Simulation summary

Compound; Symmetry; Case; Functional; Remark; E_f [eV]
sodium platinum carbide (Na₂PtC₂); P3̄m1, No. 164; neutral missing C atom (VC), vs. pure elements, 30 atoms/cell; PBE; -; 4.02
Sn3SiC4; P-43m; neutral Si-on-Sn antisite, 32-atom cell, from the pure elements; PBE+D3; doubtful: it includes the strain energy of another functional's geometry; -2.13
ordered Hf₀.₂₅Ti₀.₇₅Si; Pm, No. 6; neutral missing Si atom (VSi) (site 4 of 4), vs. pure elements, 32 atoms/cell; PBEsol; -; 2.99
wurtzite SiC; -; neutral C on the Si site (CSi), 36-atom supercell, C-rich conditions; PET-OMat-S (machine-learned potential); -; 2.96